Calculated properties

* Nb2O5 in P1: r²SCAN computed least direct gap 2.56 eV; vs experiment: Nb2O5 (orthorhombic, Pbam): band gap 3.5 eV
* CoHf6Br15 in Im-3m, #229: HSE computed least direct gap 1.94 eV, computed band gap with spin-orbit coupling 1.85 eV, computed least direct gap with spin-orbit coupling 1.85 eV
* LiAg2CuBr4 in Pmn2_1, #31: HSE computed least direct gap 2.74 eV, computed band gap with spin-orbit coupling 2.72 eV
* Mg2ZnSe2S in Cmc2_1, #36: HSE computed least direct gap 3.54 eV, computed band gap with spin-orbit coupling 3.47 eV
* MgNi4O8 in R-3m, #166: HSE computed least direct gap 1.94 eV
* Rb6OsF12 in R-3, #148: HSE computed least direct gap 0.12 eV
* AcB3O6 in Ibam, #72: r²SCAN computed least direct gap 5.57 eV, computed band gap with spin-orbit coupling 5.51 eV
* ordered Mg0.5Cd0.5Se0.5S0.5 in R3m, #160: HSE computed least direct gap 2.34 eV, computed band gap with spin-orbit coupling 2.20 eV, computed least direct gap with spin-orbit coupling 2.20 eV
* Ti3O5(SO3) in P1, #1: HSE computed least direct gap 3.67 eV, computed band gap with spin-orbit coupling 3.55 eV
* manganotantalite (MnTa2O6): HSE computed least direct gap 3.26 eV, computed band gap with spin-orbit coupling 3.12 eV
* Cs2HgBr4 in Pnma, #62: HSE computed least direct gap 3.52 eV, computed band gap with spin-orbit coupling 3.43 eV, computed least direct gap with spin-orbit coupling 3.43 eV
* TlInUCl6 in P-31c, #163: HSE computed least direct gap 2.74 eV